DFT results

formula & space group & system & functional & average outward movement of the atoms coordinating the defect site [angstrom] & maximum host-atom displacement Δr_max [angstrom] \\
\hline
ordered InGa0.5Al0.5O3 & No. 146 & neutral antisite aluminum on the gallium sublattice, calculated in a cell of 40 atoms & DFT-PBE & -0.060 & 0.074 \\
SnIn3Au2 & No. 160 & neutral gold vacancy (next to 7 In and 1 Sn), calculated in a cell of 24 atoms & DFT-PBEsol & -0.135 & 0.178 \\
Li3Sb & No. 225 & neutral lithium vacancy (next to 8 Li), calculated in a cell of 64 atoms & DFT-PBEsol & -0.164 & 0.164 \\
ordered In0.5Al0.5N & No. 160 & neutral nitrogen vacancy (next to 1 Al), calculated in a cell of 28 atoms & DFT-PBE & 0.240 & 0.240 \\
Cd2LaCa & No. 225 & neutral antisite lanthanum on the cadmium sublattice, calculated in a cell of 32 atoms & DFT-r2SCAN & 0.129 & 0.204 \\
MgSiO3 perovskite & - & neutral magnesium vacancy, calculated in a cell of 40 atoms & DFT (LDA) & 0.071 & 0.123 \\
Co2HfSi2 & I4/mmm & neutral Co-on-Hf antisite, 25-atom cell & DFT-PBEsol & 0.000 & 0.053 \\
ordered Mo3Ga0.5Al0.5 & No. 200 & neutral antisite molybdenum on the aluminum sublattice, calculated in a cell of 32 atoms & DFT-PBEsol & 0.011 & 0.019 \\
ordered Sn0.5Si0.5O2 & No. 65 & neutral silicon vacancy, calculated in a cell of 24 atoms & DFT-PBE & 0.224 & 0.384 \\
InSc2Y2N5 & No. 12 & neutral nitrogen vacancy (next to 2 Sc and 4 Y), calculated in a cell of 30 atoms & DFT-PBEsol & 0.075 & 0.128 \\
InBF4 & No. 62 & neutral fluorine vacancy (site 2 of 3), calculated in a cell of 24 atoms & DFT-r2SCAN & -0.386 & 0.776 \\
HfGeZrTiO8 & No. 5 & neutral oxygen vacancy (next to 1 Ti), calculated in a cell of 24 atoms & DFT-r2SCAN & -0.141 & 0.193 \\
Cs2Na2TeS & P4mm & neutral Cs vacancy (14-fold site), 24-atom cell & DFT-PBE & -0.046 & 0.256 \\
SiO2 & No. 182 & neutral oxygen vacancy (site 2 of 2), calculated in a cell of 36 atoms & DFT-PBEsol & -0.361 & 0.361 \\
NiSe2 & Pa-3 & neutral Ni vacancy, 24-atom cell & DFT-PBEsol & 0.021 & 0.077 \\
Ga5InN6 & No. 146 & neutral nitrogen vacancy (site 3 of 4), calculated in a cell of 24 atoms & DFT-PBEsol & -0.085 & 0.356 \\